Simulation summary

Calculations on a free-standing 2D crystal of ZrS$_{2}$ (space group #166) (3 layers thick) with r2SCAN+D3(BJ) yield an electron band mass of 0.51 mₑ.

Calculations on ordered AgGaS$_{0.5}$Se$_{1.5}$ (space group #5) with DFT (LDA) yield an electron band mass of 0.06 mₑ.

With rev-vdW-DF2, we obtain for a free-standing 2D crystal of GeI$_{2}$ (space group #186) (2 layers thick) an electron band mass of 0.24 mₑ.

Calculations on K4Si2AsP3 (space group Cm) with DFT-PBEsol yield an electron band mass of 0.75 mₑ.

With DFT (LDA), we obtain for Sn$_{2}$RbKS$_{2}$O (space group #12) an electron band mass of 0.21 mₑ.

Calculations on Sc$_{2}$Te$_{3}$ (space group #167) with SCAN+rVV10 yield an electron band mass of 0.59 mₑ.

Calculations on NaFrS (space group #63) with r2SCAN+rVV10 yield an electron band mass of 0.27 mₑ.

Calculations on BiRb$_{3}$S$_{4}$ (space group #217) with WC yield an electron band mass of 0.63 mₑ.

Calculations on BSe (space group #164) with r2SCAN+D4 yield an electron band mass of 0.35 mₑ.

Calculations on a free-standing 2D crystal of ordered GaTe$_{0.5}$S$_{0.5}$ (space group #12) (2 layers thick) with HISS yield an electron band mass of 0.23 mₑ.

Calculations on GeBiSbTe₄ (space group P2₁/m) with r2SCAN+rVV10 yield an electron band mass of 0.11 mₑ.

With DFT-PBEsol, we obtain for Cd2SiGeP3As (space group P1) (remark: doubtful) an electron band mass of 0.10 mₑ.